Calculated properties

Formula & System & Method & Remark & Maximum total electron ionization cross section σ_max [Å²] & Electron energy at the peak of the ionisation cross section [eV] \\
\hline
gaseous Sn(CH2SiMe3)Cl3 & name: trichloro(trimethylsilylmethyl)tin & binary-encounter-Bethe (BEB) theory on Hartree-Fock orbitals with an ωB97M-V threshold & not checked against measurements & 25.9 & 71 \\
gaseous Li(dmae) & name: (2-dimethylaminoethoxo)lithium & binary-encounter-Bethe (BEB) theory on Hartree-Fock orbitals with an ωB97M-V threshold & not checked against measurements & 16.2 & 78 \\